Calculated properties

According to HISS, a sheet of Ta2W2S7Se [Cm] (1 layer) has a calculated band gap of 0.56 eV.
According to HISS, the (110) surface plane of Ag1 Ca5 [P4/mmm] (8.0 Å film) has a calculated band gap of 0.00 eV.
At the optB88-vdW level, a neutral Mo vacancy in Mo3Co2N [P4132] (24-atom cell, from the pure elements) (remark: doubtful: it includes the strain energy of another functional's geometry) shows a formation energy of 2.14 eV.
At the DFT (PBEsol) level, the point defect Bi_Mg in Mg1 Te4 Y2 [I41/amd] (1 in 4) shows a substitution energy of 2.42 eV.
At the TM level, the point defect Nb_Ge in A15 V3Ge [Pm-3n] (1 in 8) (remark: doubtful: it includes the strain energy of another functional's geometry) shows a substitution energy of 1.98 eV.
According to DFT (r2SCAN), substitutional vanadium on the titanium site in Nb3 S6 Ti1 [P6322] (1 in 4) has a density of states within about 0.4 eV of the Fermi level of 0.252 states/eV per atom, a spin polarisation near the Fermi level of 80.38 %, a net spin moment of the cell of 5.072 μB and a largest spin moment on one atom of 1.898 μB.
At the r2SCAN+rVV10 level, Bi substituting for C in AgNCO [P21/m] (1 in 8) shows a lattice constant a of 3.615 Å, a lattice constant b of 5.991 Å, a lattice constant c of 5.566 Å, a mean distance from the doped site to its 2 nearest neighbours of 2.048 Å and a change in volume per atom of 7.555 %.
According to optB88-vdW, the point defect Cd_Cu in Cu2 Ru1 Y4 Zn1 [R-3m] (1 in 8) has a density of states within about 0.4 eV of the Fermi level of 0.691 states/eV per atom.
At the DFT (r2SCAN) level, the (10-10) surface plane of Bi2 Pt1 Sr6 [P-62m] (22.9 Å film) shows a density of states within about 0.2 eV of the Fermi level of 0.636 states/eV per atom.
According to r2SCAN+D3(BJ), the point defect Ge_Te in skippenite (Bi2Se2Te) (1 in 7) has a substitution energy of 2.67 eV.
At the HSE12s level, the (010) surface plane of Hg2 Mg1 S1 Se2 [Cmc21] (3.6 Å film) shows an ionization energy of 6.14 eV.
According to SCAN+rVV10, the point defect Mn_Ti (site 5 of 5) in Si8 Ti7 V1 [Pmmm] (1 in 14) has a density of states within about 0.4 eV of the Fermi level of 0.571 states/eV per atom, a spin polarisation near the Fermi level of 0.94 %, a net spin moment of the cell of 3.682 μB and a largest spin moment on one atom of 3.175 μB.
According to DFT (PBEsol), the (10-10) surface plane of Co4 Fe1 Pt1 [P6/mmm] (6.9 Å film) has a mean distance to the nearest neighbour of 2.310 Å, a distance between the film's outermost nuclei of 5.529 Å and a shortest distance between two atoms of 2.207 Å.
At the DFT (PBEsol) level, In2 Mg1 Sr3 [P2/m] shows a bulk modulus of 28 GPa.
At the N12 level, a neutral Y-on-Pd antisite in YPd4Zn8 [C2/m] (26-atom cell) shows a density of states within about 0.4 eV of the Fermi level of 0.439 states/eV per atom.
According to DFT (r2SCAN), the point defect Sb_P in Fr1 Na2 P1 [Pmmn] (1 in 8) has a lattice constant a of 5.030 Å, a lattice constant b of 7.125 Å, a lattice constant c of 7.535 Å, a mean distance from the doped site to its 6 nearest neighbours of 3.149 Å and a change in volume per atom of 2.946 %.
According to SOGGA, the (110) surface plane of In1 Sr4 Zn1 [P4/mmm] (8.4 Å film) has a work function of 2.81 eV.
According to HSEsol, the point defect Co_Pd in Pd1 Te4 Ti1 [P-3m1] (1 in 4) has a density of states within about 0.4 eV of the Fermi level of 0.326 states/eV per atom.
According to PET-OMat-S (machine-learned potential), Mg1 N1 Ni1 [P4/mmm] has an elastic constant C44 of 36.46 GPa, a Poisson's ratio (Hill average) of 0.303, a longitudinal speed of sound in a polycrystal of 6.796 km/s, a transverse speed of sound in a polycrystal of 3.615 km/s and an elastic Debye temperature of 529.1 K.
According to DFT (r2SCAN), Co1 Mn1 Si2 [C2/m] has a lattice constant a of 5.442 Å, a lattice constant b of 5.441 Å, a lattice constant c of 2.792 Å, a density of 6.832 g/cm³, a mean distance to the nearest neighbour of 2.376 Å and a mean distance from Co to its 8 nearest neighbours of 2.377 Å.
According to PBEsol+DMFT, the point defect Pd_Mo in α-MoO3 (12.5% Pd) has a largest lasting moment of a d shell in the paramagnet of 0.033 μB and a largest instantaneous moment of a d shell of 1.187 μB.
At the DFT (PBEsol) level, TiIr4Zn2Ga [P4/mmm] shows a density of states within about 0.4 eV of the Fermi level of 0.206 states/eV per atom.
At the DFT (r2SCAN) level, a neutral Ba vacancy in BaZnCl4 [Pbcn] (24-atom cell, from the pure elements) shows a formation energy of 11.17 eV.
According to hybrid DFT (HSE06), the (11-20) surface of AgMnSe2 [P-3m1] (5.6 Å film) has a calculated band gap of 0.00 eV.
According to PBEsol+SOC, the (0001) surface plane of Co1 Fe6 [R-3m] (5.7 Å film) has a surface energy of 3.15 J/m2.
According to vdW-DF3-opt1, the point defect V_Zn^× (site 6 of 6) in S3 Se2 Te1 Zn6 [P3m1] (36-atom cell, from the pure elements) (remark: doubtful: it includes the strain energy of another functional's geometry) has a formation energy of 3.26 eV.
At the hybrid DFT (HSE06) level, a (001)-oriented slab of As1 Ca1 Li1 (about 8 Å thick, with Cd for the outermost Ca) shows a calculated smallest direct gap of 1.542 eV.
At the hybrid DFT (HSE06) level, a neutral C interstitial in KBC4N4 [I41/a] (40-atom cell) shows a calculated widest gap near the Fermi level of 3.559 eV and a calculated gap between filled and empty levels of 3.559 eV.
At the DFT (PBEsol) level, the point defect Pb_In in Au1 C2 In1 Ti4 [P-6m2] (1 in 4) shows a density of states within about 0.4 eV of the Fermi level of 0.583 states/eV per atom.
At the DFT (LDA) level, the (110) surface plane of Pd2 Ti1 Zr1 [P4/mmm] (6.5 Å film) shows a work function of 3.71 eV.
At the PBEsol+DMFT level, Ni substituting for Sn in α-SnS [Pnma] (1 in 16) shows a largest lasting moment of a d shell in the paramagnet of 0.898 μB and a largest instantaneous moment of a d shell of 1.036 μB.
At the DD-RSH-CAM level, Cu substituting for Ni in BaNiO3 [P63mc] (1 in 6) shows a calculated gap between filled and empty levels of 0.000 eV, a net spin moment of the cell of 1 μB and a largest spin moment on one atom of 1.347 μB.